Ti₂SeS (No. 164)
functional: DFT (r2SCAN)
calculated band gap: 0.00 eV

Sn₂La₂ZnMg (No. 71)
functional: r²SCAN+SOC
calculated band gap: 0.00 eV

ZnHgMg₂Se₃S (No. 8), P = 3 GPa
functional: PBE0-1/3
calculated band gap: 3.58 eV

VNb5Sn2 (P-4m2)
functional: hybrid DFT (HSE06)
calculated band gap: 0.00 eV

RuIr₃O₈ (No. 71), uniaxial strain ∥ [100]: +2%
functional: hybrid DFT (HSE06)
calculated band gap: 0.00 eV

NbTaCr₂C₄ (No. 10)
functional: HISS
calculated band gap: 0.00 eV

GaS (Pnnm)
functional: DD-RSH-CAM
calculated band gap: 3.04 eV
measured: GaS (β): band gap = 2.5 eV (indirect)

Bi₂CN₂O₂ (No. 164)
functional: HSEsol
calculated band gap: 2.85 eV

W₃MoBa₆O₁₈ (No. 146)
functional: hybrid DFT (HSE06)
calculated band gap: 4.52 eV

BeMgSi₂As₄ (No. 82), under biaxial strain of -3% in the (001) plane, other dimensions fixed
functional: mBEEF
calculated band gap: 1.59 eV

C₁₀H₈N₂S₂ (No. 14), P = 1 GPa
functional: GW (G₀W₀@r²SCAN)
calculated band gap: 4.63 eV

InB₃N₂P₂, two-dimensional crystal
functional: N12-SX
calculated band gap: 1.83 eV

C9H8INO2S (P-1), at 3 GPa
functional: HSE06+D3(BJ)
calculated band gap: 3.36 eV

RhNiMnTa (No. 119), ε = +1.5% along [001], all other strain components zero
functional: hybrid DFT (HSE06)
remark: doubtful: it relaxed to a cell whose proportions differ from the given one's by over 8%
calculated band gap: 0.00 eV

Ag₃Te₆BrCl₂ (No. 1), P = 1.5 GPa
functional: HSE03
calculated band gap: 0.00 eV

GaAlAg₄Y₆ (No. 12), under biaxial strain of +2.4% in the (010) plane, other dimensions fixed
functional: DFT (r2SCAN)
calculated band gap: 0.00 eV

ZnPb₃S₄ (No. 215), with the lattice vectors of Pb₃ZnSe₄
functional: hybrid DFT (HSE06)
calculated band gap: 0.96 eV

Ge₂S₂SeTe (No. 6), +0.5% isotropic strain within the (100) plane
functional: HSE06+D3(BJ)
calculated band gap: 0.00 eV

chalcopyrite GaAgS₂ (No. 122), under biaxial strain of +3.6% in the (100) plane, other dimensions fixed
functional: r²SCAN0
calculated band gap: 2.98 eV
measured: unstrained GaAgS2 (I-42d): band gap = 2.64 eV (300 K, direct, absorption)

CoHf₆Se₂ (No. 189), uniaxial strain ∥ [11̄00]: +2.4%
functional: hybrid DFT (HSE06)
calculated band gap: 0.00 eV

C2H6Cd (P21/c), at 4 GPa
functional: SCAN0
calculated band gap: 5.78 eV

CdAu₂GeS₄ (No. 31)
functional: DFT-PBEsol
calculated band gap: 0.84 eV

C₁₂H₁₂N₂Te₂ (No. 2)
functional: B3PW91
calculated band gap: 2.67 eV

Nb₃TiB₂Sn₂ (No. 156)
functional: HISS
calculated band gap: 0.00 eV